Simulation summary

Al-for-Si substitution at the (101) twin boundary of C54-TiSi2, 2.49 solute atoms per square nanometre, a-axis shortest, c-axis longest; PBEsol + Landauer transport (remark: the same calculation in r2SCAN missed its lab check on pure metals' clean boundaries; may not be converged); RA_doped − RA_clean: -0.003 fΩ m²; area-specific resistance: 0.967 fΩ m²; average electron reflection coefficient: 38.3 %; Landauer conductance per unit area: 0.3966 ×10¹⁵ S/m²